{"formula": "Ra₃Ac₄O₉", "sg": "R3", "case": "element: O, temperature: 1200, vacancies: 2", "xc": "PET-MAD corrected by r²SCAN, by classical dynamics", "remark": "an upper limit", "log10 of O's tracer diffusion coefficient (or its upper limit) at 1200 K with 2% of its sites empty, in dynamics under a potential corrected by DFT [cm²/s]": -6.07, "log ionic conductivity of O (or its upper limit) at 1200 K with 2% of its sites empty [log₁₀ of S/cm]": -0.76}
{"formula": "Ta₄SeS", "sg": "P4mm", "xc": "rev-vdW-DF2", "formation energy [eV/atom]": -0.54}
{"formula": "Sr₄CdRe₂O₁₂", "sg": "P1̄", "xc": "r²SCAN", "formation energy [eV/atom]": -2.43}
{"formula": "ReNi2P3", "sg": "P-6m2", "xc": "r²SCAN", "volume [Å³/atom]": 13.0}
{"formula": "TlAs₂O₆", "sg": "P3̄1m", "xc": "r²SCAN", "volume [Å³/atom]": 12.7}
{"formula": "beta-sodium vanadium trioxide", "xc": "r²SCAN", "formation energy [eV/atom]": -2.49, "experiment": "NaVO3 (C2/c): formation enthalpy = -1145.8 kJ/mol (298 K)"}
{"formula": "barium magnesium tetrafluoride", "sg": "Cmc2₁", "xc": "r²SCAN, for its lowest face", "surface energy [J/m²]": 0.37, "ionisation energy of the face [eV]": 8.51}
{"formula": "CuKrI", "sg": "P4/nmm", "case": "(001) surface", "xc": "r²SCAN+D4", "ionization potential [eV]": 4.83}